Simulation summary

We ran r2SCAN + transition-state theory with r2SCAN vibrations on a single Si vacancy at the Si-terminated IrSi(011) surface (MnP type) (most stable termination, unreconstructed) (remark: this method missed its lab check on pure metals' adatoms; the perfect crystal would probably distort at 0 K; the crystal distorts easily, so it may depend on the cell; may not be converged with the cell's size) and found that its log10(δD_s / cm³ s⁻¹) at 100 °C across [100], stoichiometric crystal is -45.2, its log10(δD_s / cm³ s⁻¹) at 300 °C across [100], stoichiometric crystal is -32.8 and its log10(δD_s / cm³ s⁻¹) at 400 °C across [100], stoichiometric crystal is -29.4.
When the Ca vacancy on the Ca/Si-terminated (001) surface of CrB-type CaSi (ideal bulk-truncated surface) is calculated with PBEsol + transition-state theory with r2SCAN vibrations (remark: the same calculation in r2SCAN missed its lab check on pure metals' adatoms; its lowest form is Si vacancy plus Si on Ca's site; a lower path may exist; may not be converged with the cell's size; this ideal face wouldn't be stable in equilibrium), the log10(δD_s / cm³ s⁻¹) at 100 °C across [100], stoichiometric crystal is -54.0, the log10(δD_s / cm³ s⁻¹) at 300 °C across [100], stoichiometric crystal is -38.1 and the log10(δD_s / cm³ s⁻¹) at 400 °C across [100], stoichiometric crystal is -33.7.